First-principles data

Calculations on MnVO4 in Cmmm with r2SCAN meta-GGA (remark: doubtful) yield a mean density of states in a window of roughly ±0.2 eV centred on EF of 0.273 states/eV per atom, a spin polarization near the Fermi level of 99.99 % and a maximum spin magnetic moment on a single atom of 3.055 μ_B.

Calculations on AgCuSe6 in C2/m (-1% biaxial strain in the (100) plane) with vdW-DF2 yield a mean density of states in a window of roughly ±0.2 eV centred on EF of 0.363 states/eV per atom.

Calculations on VCd3 in Pm-3m (-1.5% uniaxial strain along [110]) with BEEF-vdW (remark: not the ground state) yield a mean density of states in a window of roughly ±0.2 eV centred on EF of 0.808 states/eV per atom, an avg. Fermi velocity vF of 4.046 10⁵ m/s, a spin polarization near the Fermi level of 29.02 %, a maximum spin magnetic moment on a single atom of 2.649 μ_B, a strain-induced change in total energy of 0.957 meV per atom and a stress along the uniaxial loading direction (positive for tension) of -1.035 GPa.

With BLYP, we obtain for LaRu2Ge in Cmcm a mean density of states in a window of roughly ±0.2 eV centred on EF of 0.670 states/eV per atom.

With DFT-LDA, we obtain for Mg2AgAl in P6_3/mmc (on the lattice of Mg2CuAl) a mean density of states in a window of roughly ±0.2 eV centred on EF of 0.268 states/eV per atom.

With r2SCAN meta-GGA, we obtain for CoNiCuAl2 in P3m1 (at 3 GPa) a mean density of states in a window of roughly ±0.2 eV centred on EF of 0.529 states/eV per atom.

Calculations on BaCu4Sb2 in R-3m with DFT (PBEsol) yield a mean density of states in a window of roughly ±0.2 eV centred on EF of 0.364 states/eV per atom.

With MVS, we obtain for Cu8Ge in I4/mmm a mean density of states in a window of roughly ±0.2 eV centred on EF of 0.269 states/eV per atom.